Formula  System  Functional  Remark  Stable charge with the Fermi level at the VBM of Si0.25Ge0.75 [e]  Stable charge with the Fermi level at the CBM of Si0.25Ge0.75 [e]
interstitial H near the interface of SiO2 on relaxed Si0.25Ge0.75(001)  depth of 1.2 Å in amorphous SiO<sub>2</sub> from interface 2, 1 Ge neighbor(s) in charge state +1, 1 Si neighbor(s) in charge state -1  HSE06  one site in one model; shallow levels aren't counted; its rebonding leaves an atom further out short of a bond; its depth differs with its charge  1  -1